[r2SCAN + one-dimensional multiphonon theory with HSE06 coupling] 4H-SiC (P63mc), C-F pair (C_Si–F_i), on the hexagonal site of Si, net spin 1 μB at charge 0 and 0 μB at charge -1, in a metastable form at charge -1 (remark: one charge is never the lowest (negative U); the pair isn't bound at some charges; from an extrapolated curve; other routes probably dominate; such values missed their lab check badly, and real capture can be far faster): direct multiphonon hole capture cross-section at 300 K, charge state -1 = 3.1e-19 cm²
[r²SCAN] amorphous In-Zn oxide (In:Zn = 1:2), O atom (bonded to 4 Zn; 3.68 Å from the defect) at interstitial H (charge -1; as a hydroxyl; nearest metals Zn at 2.2 Å, Zn at 2.4 Å, Zn at 2.5 Å, Zn at 2.5 Å and Zn at 2.6 Å) (remark: such values missed their lab check; a learned potential made the glass; it may ionize in a larger cell; metals trap two of the electrons, and in HSE06 such forms are almost never as stable as charge +1; includes a lasting rearrangement of the glass): ¹⁷O NMR quadrupolar coupling parameter C_Q = -3.58 MHz, quadrupolar asymmetry = 0.34